Calculated properties

Calculations on an O atom (neighbours In at 2.06 Å (which has 5 O), In at 2.08 Å (5 O), In at 2.08 Å (5 O); 2.52 Å from the defect) at an O vacancy (charge +2; the missing O was bonded to 4 In; nearest metals In at 2.4 Å, In at 2.4 Å, In at 2.4 Å, In at 2.5 Å and In at 3.1 Å) in am-In2O3 (spectrum broadened by 1 eV, photon energies calibrated using the experimental ZnO peak) with LAK with a full core hole on r2SCAN geometries (remark: such values missed their lab check; a learned potential made the glass) yield an O K-edge XAS peak position (5th of 5 peaks) of 544.2 eV.
With r2SCAN with a full core hole, we obtain for an O atom (of a hydroxyl; neighbours In at 2.13 Å (which has 5 O), In at 2.14 Å (6 O); H at 0.977 Å; 0.98 Å from the defect) at interstitial H (charge +1; as a hydroxyl; nearest metals In at 2.6 Å, In at 2.8 Å, In at 2.8 Å, Ga at 3.3 Å and In at 3.6 Å) in amorphous InGaO_x (In/Ga = 2/1) (spectrum broadened by 1 eV, photon energies calibrated using the experimental ZnO peak) (remark: such values missed their lab check; a learned potential made the glass) an O K-edge XAS peak position (5th of 5 peaks) of 547.2 eV.
With r2SCAN with a full core hole, we obtain for an O atom (neighbours Zn at 1.95 Å (which has 4 O), In at 2.07 Å (5 O), In at 2.14 Å (6 O), In at 2.25 Å (5 O); 2.55 Å from the defect) at an O vacancy (charge 0; the missing O was bonded to 3 In and 1 Zn; nearest metals Zn at 1.6 Å, In at 2.0 Å, In at 2.0 Å, In at 2.9 Å and In at 3.1 Å) in amorphous In-Zn oxide (In:Zn = 1:1) (1 eV broadening, energy scale calibrated to ZnO's measured peak) (remark: such values missed their lab check; a learned potential made the glass) an O K-edge XAS peak position (5th of 5 peaks) of 547.2 eV.